DFT results

When RbAu₃S₂ in Cmcm, no. 63 is calculated with r2SCAN+rVV10, the total magnetic moment per atom is 0.00 μ_B/atom. We ran r²SCAN on MgFe₂As₂ in P2₁/m, no. 11 and found that its total magnetic moment per atom is 0.00 μ_B/atom.